(N_Se–V_Se) pair, both in one Se plane, in free-standing trigonal-prismatic (2H) monolayer WSe2 by r2SCAN+rVV10 (remark: not checked against measurements) → binding energy Eb (energy released on pairing) for neutral defects 0.05 eV